DFT results

r²SCAN gives a tetragonal Ba-Lu-Ir compound BaLu3Ir4(001) slab [P4/mmm, tetragonal] a work function Φ of 1.69 eV.
r²SCAN gives a tetragonal calcium platinum silicide CaPtSi3(110) slab [I4mm, tetragonal] a work function Φ of 4.18 eV.
r²SCAN predicts that an antiperovskite Sc3InN(110) slab [Pm-3m, cubic] has a work function Φ of 2.79 eV.
r²SCAN gives a trigonal lanthanum aluminum silicide LaAlSi2(10-11) slab [P-3m1, trigonal] a work function Φ of 3.64 eV.
GGA-PBE predicts that a trigonal Ba-La-Rh compound Ba2La2Rh7(0001) slab [P-3m1, trigonal] has a work function Φ of 1.76 eV.
r²SCAN predicts that the (101) surface of PdCd [P4/mmm] has a work function Φ of 4.47 eV.
GGA-PBE predicts that a tetragonal lanthanum silicide La2Si(101) slab [I4/mcm, tetragonal] has a work function Φ of 2.55 eV.
GGA-PBE predicts that a hexagonal Ba-Pt compound BaPt(10-10) slab [P6_3/mmc, hexagonal] has a work function Φ of 1.79 eV.
r²SCAN predicts that an orthorhombic actinium nickel germanide AcNiGe2(110) slab [Cmcm, orthorhombic] (no spin) has a work function Φ of 2.74 eV.
r²SCAN gives a tetragonal cerium bismuth nitride Ce2BiN2(103) slab [I4/mmm, tetragonal] a work function Φ of 3.13 eV.
r²SCAN gives the (110) surface of orthorhombic nickel disilicide (NiSi2) [Pnnm, orthorhombic] (no spin) a work function Φ of 4.71 eV. In experiments on NiSi2 (Fm-3m), the work function is 5.03 eV.
r2SCAN+rVV10 gives the (001) surface of Zr3Hg2H5 [P4/nmm] a work function Φ of 4.30 eV.
GGA-PBE predicts that the (0001) surface of BaAuSb [P63/mmc] has a work function Φ of 1.42 eV.
r²SCAN gives a tetragonal Li-Ba-Pd compound Li2BaPd2(103) slab [I4/mmm, tetragonal] a work function Φ of 2.91 eV.
r2SCAN+rVV10 predicts that a tetragonal calcium nickel arsenide CaNi2As2(103) slab [I4/mmm, tetragonal] (no spin) has a work function Φ of 4.08 eV.
r2SCAN+rVV10 predicts that a tetragonal Hf-Pb compound Hf2Pb(001) slab [P4/nmm, tetragonal] has a work function Φ of 4.80 eV.
GGA-PBE predicts that a hexagonal K-Pt compound KPt2(0001) slab [P6/mmm, hexagonal] has a work function Φ of 1.85 eV.
r2SCAN+rVV10 gives a rhombohedral La-Y-Rh compound La2YRh2(01-12) slab [R-3, rhombohedral] a work function Φ of 2.86 eV.
GGA-PBE predicts that a NaCl-type thorium monoarsenide(100) slab has a work function Φ of 3.14 eV.
r²SCAN gives an orthorhombic dysprosium nickel germanide DyNiGe2(001) slab [Cmcm, orthorhombic] (no spin) a work function Φ of 4.14 eV.
r²SCAN gives a trigonal barium thorium germanide Ba2Th3Ge4(0001) slab [P-3m1, trigonal] a work function Φ of 2.34 eV.
r2SCAN+rVV10 gives a tetragonal zirconium thallium hydride Zr3TlH5(001) slab [P4/nmm, tetragonal] a work function Φ of 4.16 eV.
r²SCAN gives a tetragonal cesium tungsten cobalt arsenide Cs3W2Co4As6(001) slab [I4/mmm, tetragonal] a work function Φ of 1.50 eV.
r²SCAN gives an orthorhombic lanthanum rhodium germanide LaRhGe2(110) slab [Cmcm, orthorhombic] a work function Φ of 3.14 eV.
r2SCAN+rVV10 gives a trigonal Rh-Pb compound Rh2Pb3(10-10) slab [P-3m1, trigonal] a work function Φ of 4.02 eV.
r2SCAN+rVV10 predicts that the (110) surface of CsRaPt4 [F-43m] has a work function Φ of 2.63 eV.
r²SCAN predicts that a tetragonal Ba4Ta3O8N2(001) slab [I4/mmm, tetragonal] has a work function Φ of 1.88 eV.
r²SCAN gives the (103) surface of TbFe2Si2 [I4/mmm] (no spin) a work function Φ of 4.13 eV.
r2SCAN+rVV10 predicts that a rhombohedral molybdenum diboride(10-14) slab has a work function Φ of 4.84 eV.
r²SCAN gives a tetragonal Sc-Cu compound ScCu2(112) slab [I4/mmm, tetragonal] a work function Φ of 3.04 eV.
r²SCAN gives the (101) surface of Ti4MoSiSb2 [I4/mcm] a work function Φ of 3.91 eV.
r²SCAN predicts that the (103) surface of CeCo2Si2 [I4/mmm] has a work function Φ of 3.80 eV.